Q: What does DFT-r2SCAN give for a neutral vacancy on the O sublattice (v_O) in tetragonal VYO4 (I4_1/amd)?
A: The vacancy-induced change in total magnetic moment is 0.00 μ_B.